## β-Ga2O3 (space group C2/m), -4.5% biaxial strain in the (001) plane
DFT-PBEsol results
calculated smallest direct gap: 2.582 eV
experimental value: unstrained Ga2O3 (β, C2/m): smallest direct gap = 4.9 eV (ARPES)

## trigonal AlIn2N3 (space group No. 164), -2.4% biaxial strain in the (0001) plane, other dimensions held
DFT-HSE06 results
calculated smallest direct gap: 2.604 eV